Computed values

compound, symmetry, functional, result
ordered Al0.4Sc0.6N, "C2/m, monoclinic", HSE06, calculated density 4.237 g/cm³; average nearest-neighbour interatomic distance 2.094 Å; lattice parameter a 10.15 Å; b-axis length 3.069 Å; c 7.495 Å; lattice angle β of the conventional cell 119.7 deg
Sr2TeH2, "I4/mmm, tetragonal", r²SCAN, calculated density 4.460 g/cm³; average nearest-neighbour interatomic distance 2.693 Å; lattice parameter a 4.172 Å; c 13.04 Å; Sr-site bond length averaged over the 4 nearest neighbours 2.489 Å
Sn4CGe3, "P3m1, trigonal", r²SCAN, calculated density 5.756 g/cm³; average nearest-neighbour interatomic distance 2.452 Å; lattice parameter a 4.110 Å; c 13.90 Å; average distance from the Sn site to the atoms in its nearest-neighbour shell 2.572 Å
CuNi2InSb, P3m1, r²SCAN, calculated density 8.787 g/cm³; average nearest-neighbour interatomic distance 2.529 Å; lattice parameter a 4.168 Å; c 5.244 Å; Cu-site bond length averaged over the 11 nearest neighbours 2.753 Å